We ran SevenNet-0 (machine-learned potential) on BaSrCaRuO₆ (space group #216) (remark: not the ground state; doubtful: the cell and its end members may not have kept one structure) and found that its ΔE_mix vs. Fm3̄m Ba₂CaRuO₆ and Fm3̄m Sr₂CaRuO₆ is 3.563 meV/atom.